When Al(Nb)⁰ (next to 1 C and 3 N) in Nb3AlC2N2 (P3m1) (32-atom supercell, elemental reference states) is calculated with r2SCAN, the defect formation energy is -1.1 eV.
We ran HSE06 on Hg(Zn) (site 1 of 2) in ordered Mg0.25Zn0.75Se (I-42m) (1 of 12 replaced) and found that its calculated widest gap near the Fermi level is 2.389 eV and its calculated gap between filled and empty levels is 2.389 eV.
When Nb substituting for W in Ta2WMoS8 (P-6m2) (1 in 4) is calculated with HSE06+D3(BJ) (remark: doubtful: it includes the strain energy of another functional's geometry), the substitution energy is -0.9 eV.
When a 2D form of ordered GaTe0.5S0.5 is calculated with r2SCAN, the electron affinity is 4.1 eV.
When Cs2SrPb2Se4 (010) (C2/m) (t_film = 8.6 Å) is calculated with HSE03, the electron affinity is 2.3 eV.
We ran PET-MAD-S 1.6 (machine-learned potential) on Ta2Ru (001) (I4/mmm) (t_film = 19.3 Å) and found that its surface energy is 4.0 J/m².
When Bi2Te2Se (P21/m) is calculated with PBEsol, the volume is 32 Å³ per atom.
When Cd(In) in Zr2InSn (P4/mmm) (1 of 8 replaced) is calculated with PBEsol, the density of states within about 0.4 eV of the Fermi level is 0.577 states/eV per atom.
When In2MnTeO8 (010) (Cmmm) (t_film = 10.4 Å) is calculated with HSE06, the largest spin moment on one atom is 2.880 μB.
When Pd(Au) (site 2 of 5) in Au14ZnIn (P4/mmm) (1 of 28 replaced) is calculated with optB88-vdW (remark: doubtful: it includes the strain energy of another functional's geometry), the substitution energy is -0.3 eV.
We ran HSE06 on Zn substituting for Mg in BaCa2Mg2Sn2 (R-3m) (1 in 8) and found that its density of states within about 0.4 eV of the Fermi level is 0.175 states/eV per atom.
We ran SOGGA on W substituting for Mo in TaMoSi2C4 (P3m1) (1 in 4) and found that its density of states within about 0.4 eV of the Fermi level is 0.337 states/eV per atom.